We ran PBEsol on randomly placed Sc vacancies in Al3Sc (Pm-3m) (12.0 per 100 lattice sites, or 48% of the Sc sites) and found that its root-mean-square displacement of atoms from their ideal lattice positions is 0.12 Å and its largest principal strain against the perfect crystal at equal volume (in any cell, uncertain by up to 2 points) is 0.4 %.
When chlorine atoms randomly occupying nitrogen lattice sites in cubic TiN (#225) (12.0 defects per 100 lattice sites, i.e. 24% of the N sublattice) is calculated with PBEsol, the root-mean-square displacement of atoms from their ideal lattice positions is 0.29 Å and the largest principal strain against the perfect crystal at equal volume (in any cell, uncertain by up to 2 points) is 2.6 %.
When germanium atoms randomly occupying silicon lattice sites in tetragonal WSi2 (#139) (3.2 defects per 100 lattice sites, i.e. 5% of the Si sublattice) is calculated with PBEsol, the root-mean-square displacement of atoms from their ideal lattice positions is 0.02 Å and the largest principal strain against the perfect crystal at equal volume (in any cell, uncertain by up to 2 points) is 0.1 %.
When hafnium atoms randomly occupying silicon lattice sites in orthorhombic HfSi2 (#63) (5.9 defects per 100 lattice sites, i.e. 9% of the Si sublattice) is calculated with PBEsol (remark: many defects may have changed form on relaxing; a cell changed shape, which a film might not allow), the root-mean-square displacement of atoms from their ideal lattice positions is 0.27 Å and the largest principal strain against the perfect crystal at equal volume (in any cell, uncertain by up to 2 points) is 3.4 %.
We ran PBEsol on randomly placed interstitial N atoms in W (Im-3m) (3.0 per 100 lattice sites) and found that its root-mean-square displacement of atoms from their ideal lattice positions is 0.10 Å, its largest principal strain against the perfect crystal at equal volume (in any cell, uncertain by up to 2 points) is 1.2 % and its average number of tungsten atoms coordinating an interstitial is 6.
When randomly located tantalum vacancy defects (V_Ta) in cubic TaN (#225) (12.0 defects per 100 lattice sites, i.e. 24% of the Ta sublattice) is calculated with PBEsol (remark: the perfect host distorts too; part may come from the host's own distortion), the root-mean-square displacement of atoms from their ideal lattice positions is 0.17 Å and the largest principal strain against the perfect crystal at equal volume (in any cell, uncertain by up to 2 points) is 1.0 %.
We ran PBEsol on oxygen atoms inserted at random interstitial positions in orthorhombic TiSi (#62) (6.2 defects per 100 lattice sites) and found that its root-mean-square displacement of atoms from their ideal lattice positions is 0.10 Å, its largest principal strain against the perfect crystal at equal volume (in any cell, uncertain by up to 2 points) is 1.9 %, its average number of silicon atoms coordinating an interstitial is 1 and its average number of titanium atoms coordinating an interstitial is 3.
We ran PBEsol on anti-site disordering in tetragonal Os2Al3 (#139) (long-range order parameter 0.75, where 1 is ordered and 0 random, begun with parallel moments) and found that its root-mean-square displacement of atoms from their ideal lattice positions is 0.19 Å and its largest principal strain against the perfect crystal at equal volume (in any cell, uncertain by up to 2 points) is 2.0 %.